Computed values

compound & space group & system & theory & remark & surface energy γ [J m⁻²] \\
\hline
Sc3AgGa2 & P-3m1 & (01-13) surface & r2SCAN & - & 1.36 \\
titanium vanadium oxide Ti2VO5 & C2/c, no. 15 & (0 0 1) facet & r2SCAN+U & - & 1.47 \\
KZn4Sb3O12 & R3, no. 146 & (4-1-32) facet & r2SCAN & may be polar & 1.24 \\
LuCu4In & F-43m & (111) surface & r2SCAN & - & 1.67 \\
calcium indium tantalum oxide Ca2InTaO6 & R3, no. 146 & (0001) facet & r2SCAN & - & 1.44 \\
Ba(N3)2 & P2_1/m, no. 11 & (1 1 0) facet & r2SCAN & - & 0.28 \\
Gd-V-Sn compound GdV6Sn6 & P6/mmm, no. 191 & (10-10) facet & r2SCAN & - & 1.38 \\
zinc tungsten nitride Zn3WN4 & Pmn2_1, no. 31 & (1 1 0) facet & r2SCAN+rVV10 & - & 1.26 \\
magnesium tin nitride MgSnN2 & Pna2_1, no. 33 & (1 1 0) facet & r2SCAN & - & 1.77 \\
pyrite-type PbO2 & - & (1 0 0) facet & r2SCAN & - & 1.09 \\
barium tantalum oxide Ba4Ta2O9 & P321, no. 150 & (01-11) facet & r2SCAN & - & 0.88 \\
Be2C & Fm-3m & (111) surface & r2SCAN & - & 1.52 \\
MgIr2Si2 & I4/mmm & (001) surface & r2SCAN & - & 1.18 \\
Zr3GeSi & Cmmm & (310) surface & r2SCAN & - & 2.15 \\
yttrium telluride Y2Te3 & Fddd, no. 70 & (1 0 3) facet & r2SCAN & - & 0.39 \\
strontium copper arsenide SrCu4As2 & R-3m, no. 166 & (0001) facet & r2SCAN+rVV10 & - & 1.24 \\
GeSi2O6 & C2/c, no. 15 & (1 1 -1) facet & r2SCAN & - & 0.68 \\
cobalt nitride Co2N & Pnnm, no. 58 & (1 1 1) facet & r2SCAN & - & 1.26 \\
In2TeS & P3m1, no. 156 & (0001) facet & r2SCAN+rVV10 & - & 0.07 \\
L12 TiIr3 & Pm-3m, no. 221 & (2 1 1) facet & r2SCAN & - & 3.13 \\
Cu-Ag compound Cu7Ag & Fm-3m, no. 225 & (1 1 1) facet & r2SCAN & - & 1.39 \\
Nb2AlC MAX phase & - & (10-10) facet & r2SCAN & - & 2.16 \\
osmium germanide Os2Ge3 & Pbcn, no. 60 & (1 1 1) facet & r2SCAN & - & 1.95 \\
Ru-Rh compound Ru5Rh3 & Pmm2, no. 25 & (0 1 0) facet & r2SCAN+rVV10 & - & 3.03 \\
W-Rh compound WRh & Pmma, no. 51 & (0 0 1) facet & r2SCAN & - & 2.38 \\
tantalum chromium carbide Ta2Cr2C3 & C2/m, no. 12 & (2 0 1) facet, nonmagnetic calculation & PBEsol & - & 2.45 \\
MgSnAsP & I2_12_12_1, no. 24 & (0 1 0) facet & r2SCAN+rVV10 & - & 0.91 \\
Mo-Pt compound MoPt3 & Pmmn, no. 59 & (0 0 1) facet & r2SCAN & - & 1.93 \\
strontium bismuth oxide Sr5Bi2O2 & P4/mmm, no. 123 & (2 1 1) facet & r2SCAN & - & 0.68 \\
alpha-GeTe & - & (01-12) facet & r2SCAN+D4 & - & 0.33 \\
pyrochlore Y2Mn2O7 & - & (1 1 1) facet & r2SCAN & may be polar & 1.45 \\
calcium scandium platinum phosphide Ca2ScPt7P3 & I-4m2, no. 119 & (1 1 6) facet & r2SCAN & - & 1.21 \\